crystal, space group, method, plasma frequency [eV], rms electron group velocity at E_F [×10⁵ m/s], product of resistivity and mean free path [×10⁻¹⁶ Ω m²], "ω_p,min [eV]", largest principal value of ω_p [eV], electrical resistivity times electron mean free path (ρ·λ) for transport along the best axis [×10⁻¹⁶ Ω m²]
Pd5AgBi intermetallic, No. 123, DFT (r2SCAN), 5.20, 5.73, 11.7, 4.89, 5.78, 10.1
La6Ir2O, P21/c, DFT (r2SCAN), 1.63, 2.06, 41.0, 1.49, 1.76, 37.0